tetragonal Hf-Zn-In compound HfZnIn2 (space group P4/mmm, tetragonal); DFT (PBEsol) (remark: without LO-TO splitting); highest optical phonon frequency at Γ: 179 cm⁻¹
Zr2BC (space group Amm2); DFT (PBEsol); formation enthalpy: -0.55 eV atom⁻¹
triclinic AlIn3P2AsSb (space group P1, triclinic), ε_[010] = -1%, uniaxial; DFT (PBEsol); energy difference ΔE with respect to the unstrained lattice: 0.449 meV atom⁻¹; σ_uniaxial (tensile > 0): -0.532 GPa
orthorhombic cesium rubidium magnesium bromide (CsRb2MgBr5) (space group Immm, orthorhombic), under biaxial strain of -0.75% in the (100) plane; DFT (PBEsol); lowest optical-branch frequency at the BZ center (negative for an imaginary mode): 35.65 cm⁻¹; mean electronic dielectric constant ε_∞: 2.909; polarization-averaged long-wavelength refractive index: 1.706